Calculated properties

[transition-state theory on HSE06-D3(BJ)//r²SCAN+rVV10] α-cristobalite SiO2(101) with 4.9 single silanols per nm², reaction O-Hf(C5H5)(NMe2)2* + H → O-Hf(C5H5)(NMe2)* + HNMe2 (ligand's removal by a hydrogen atom; following O-H* + HfCp(NMe2)3 → O-Hf(C5H5)(NMe2)2* + HNMe2; the grafted Hf is bonded to one O of the surface), 1.63 nm² cell (remark: not checked against measurements; the surface has already gained unpaired spins): base-10 logarithm of the rate constant (s⁻¹) at 100 °C, with the adsorbed state as the initial state = 10.5, base-10 logarithm of the rate constant (s⁻¹) at 200 °C, with the adsorbed state as the initial state = 11.1, base-10 logarithm of the rate constant (s⁻¹) at 300 °C, with the adsorbed state as the initial state = 11.4, base-10 logarithm of the rate constant (s⁻¹) at 400 °C, with the adsorbed state as the initial state = 11.7
[ωB97M-V/SMD//B3LYP-D4] first transition state for NH3-assisted hydrolysis of the Ge–Si bond in Ge(SiH3)(OH)2-SiH3 (SiGe cluster model) in aqueous solution, 3 further explicit waters, etchant at 1 mol/L, associative path; at this point: Ge-O forms and H transfer: Ge-Si WBO (bond to leaving group) = 0.94, IAO charge on the central Ge atom = 0.83 e, IAO partial charge of the leaving silicon atom = 0.42 e, Ge-O Wiberg bond order (forming bond) = 0.15
[optB88-vdW//rev-vdW-DF2] CH3CH2C(O)CCHCHCH* dissociation to CH3CH2C(O)CCHCHC* + H* at the (0001) surface of cobalt (remark: the same calculation in rev-vdW-DF2 missed its lab check): reaction barrier measured from the adsorbed reactant = 0.49 eV
[RPBE//r²SCAN+rVV10] hydroxylated α-Al2O3(0001), with 15.3 bridging OH per nm², reaction O-H* + O-AlMeCl* → (O)2AlCl* + CH4 (later ligand exchange; following O-H* + AlMe2Cl → O-AlMeCl* + CH4; the grafted Al is bonded to one O and two OH of the surface), 1.37 nm² cell (remark: r2SCAN+rVV10 missed its lab check on barriers): activation energy E_a = 0.60 eV, ΔE‡_rev (adsorbed products) = 2.23 eV